Computed values

beta-titanium trichloride in #193 by rev-vdW-DF2 (remark: has imaginary modes; open d shells are described poorly without a U) => energy difference E(P3112) − E(this phase) 0.018 eV atom⁻¹, energy difference E(C2/m) − E(this phase) 0.016 eV atom⁻¹